tetragonal TlAgS (P4/nmm) by HSE06 hybrid DFT -> theoretical smallest direct gap 1.460 eV, hole effective mass mh* harmonically averaged over directions 0.572 mₑ